First-principles data

| formula | symmetry | method | crystal density [g/cm³] | energy above the convex hull of competing phases [meV per atom] | cohesive energy per atom [eV atom⁻¹] |
|---|---|---|---|---|---|
| OsBeSi | Ama2 | r2SCAN | 11.12 | 13 | 6.03 |